Calculated properties

Crystal	Symmetry	System	Theory	Remark	Result
cubic CoSi₂	Fm3̄m	fluorite structure, (111)[11̄0] shear, other stress components relaxed	PBEsol	past the first instability in r2SCAN	shear force per unit deformed area at 14% shear strain 7.04 GPa; shear force per unit deformed area at 17.5% shear strain 8.46 GPa; shear force per unit deformed area at 21% shear strain 10.5 GPa; shear force per unit deformed area at 24.5% shear strain 12.2 GPa; shear force per unit deformed area at 28% shear strain 14.9 GPa; shear force per unit deformed area at 31.5% shear strain 17.1 GPa
dissociation of adsorbed CH₃CH₂I into adsorbed CH₃CHI and H on W(110)	-	-	optB88-vdW//rev-vdW-DF2	the same calculation in rev-vdW-DF2 missed its lab check; the path may rise further; only an estimate, as no saddle converged; a reactant or product has no intact minimum; further bonds break past the saddle	reaction barrier measured from the adsorbed reactant 0.12 eV; TS energy vs. gas-phase reactant -1.20 eV
Ge(111), with one H on each top Ge atom, after replacing 4.8 H per nm² by F	-	1.25 nm² cell	r2SCAN+rVV10	-	Q_Bader (mean, before modification) of surface Ge that ends up bonded to 1 added F 0.31 e; post-modification mean Bader charge of surface Ge bound to 1 added F 0.70 e; ⟨d(Ge–Ge)⟩ of the intact back bonds before modification for surface Ge bonded to 1 of the added F atoms 2.438 Å; avg. Ge-Ge back bond length, modified surface, intact bonds, surface Ge with 1 added F 2.433 Å
the reaction AlH(N(CH3)3)* → Al(N(CH3)3)* + H* on Al-terminated NiAl(100)	-	-	harmonic transition-state theory on RPBE//rev-vdW-DF2	-	lg(k_fwd/s⁻¹) at 200 °C 10.4; lg(k_fwd/s⁻¹) at 300 °C 10.9; lg(k_fwd/s⁻¹) at 400 °C 11.3; log10 of the reverse rate constant in s⁻¹ at 300 °C, per site at unit coverages 6.7